[r²SCAN] Li2Mn2OSe2 [No. 139]: largest atomic magnetic moment = 3.93 μ_B, magnetization = 0.00 T, energy by which FM order is favored over the best competing order = -149 meV per magnetic atom
[r2SCAN+U] KVMoF6 [No. 8]: largest atomic magnetic moment = 2.26 μ_B, magnetization = 0.00 T, energy by which FM order is favored over the best competing order = -57 meV per magnetic atom
[r²SCAN] K2ZnFeO4 [No. 82]: largest atomic magnetic moment = 2.88 μ_B, magnetization = 0.00 T, energy by which FM order is favored over the best competing order = -14 meV per magnetic atom
[r²SCAN] Ba2PbFeO6 [P4mm]: largest atomic magnetic moment = 2.94 μ_B, magnetization = 0.00 T, absolute DOS spin polarization at E_F = 0.0 %, energy by which FM order is favored over the best competing order = -43 meV per magnetic atom
[r2SCAN+U] Ba2CoFeO6 [Cc]: largest atomic magnetic moment = 2.88 μ_B, magnetization = 0.00 T, energy by which FM order is favored over the best competing order = -19.1 meV per magnetic atom
[r2SCAN+rVV10] YAlCrS4 [No. 82]: largest atomic magnetic moment = 3.26 μ_B, magnetization = 0.00 T, energy by which FM order is favored over the best competing order = -8.9 meV per magnetic atom
[r²SCAN] BaMnAs2 [No. 63]: largest atomic magnetic moment = 3.96 μ_B, magnetization = 0.00 T, absolute DOS spin polarization at E_F = 0.0 %, energy by which FM order is favored over the best competing order = -342 meV per magnetic atom
[r²SCAN] FeNiGe [No. 216]: largest atomic magnetic moment = 3.27 μ_B, magnetization = 1.07 T, absolute DOS spin polarization at E_F = 4 %, energy by which FM order is favored over the best competing order = 34 meV per magnetic atom
[r²SCAN] Li3Ni4MnO8 [No. 139]: largest atomic magnetic moment = 2.51 μ_B, magnetization = 0.00 T, absolute DOS spin polarization at E_F = 0.0 %, energy by which FM order is favored over the best competing order = -61 meV per magnetic atom
[r²SCAN] Cu2MnFeS4 [No. 1] (remark: the magnetic order is undecided): largest atomic magnetic moment = 3.97 μ_B, magnetization = 0.05 T, absolute DOS spin polarization at E_F = 17 %, energy by which FM order is favored over the best competing order = -117 meV per magnetic atom
[r2SCAN+U] Ni9O8F2 [C2/m]: largest atomic magnetic moment = 1.68 μ_B, energy by which FM order is favored over the best competing order = -91 meV per magnetic atom
[r²SCAN] ThCo4Ni [P-6m2]: largest atomic magnetic moment = 1.72 μ_B, magnetization = 0.79 T, absolute DOS spin polarization at E_F = 72 %, energy by which FM order is favored over the best competing order = 26 meV per magnetic atom